Calculated properties

At the WC level, Au3 Cu5 Sn8 [#6] (+2% uniaxial strain along [001]) shows a DOS near E_F (about ±0.4 eV) of 0.326 states/eV per atom.
At the DFT-PBEsol level, LuLaRu6Ge4 [P6/mmm] (at 3 GPa) shows a DOS near E_F (about ±0.4 eV) of 0.883 states/eV per atom.